We ran GGA-PBE on Be1 Os2 (I4/mcm) and found that its calculated density is 17.93 g/cm^3, its energy relative to competing phases is 85 meV/atom, its E_coh per atom is 6.89 eV per atom and its density of states at the Fermi level is 0.78 per eV per atom.
When Th3RhIr2Sn3 (P-6) is calculated with r²SCAN, the calculated density is 12.52 g/cm^3, the energy relative to competing phases is 10 meV/atom, the E_coh per atom is 6.19 eV per atom and the density of states at the Fermi level is 0.19 per eV per atom.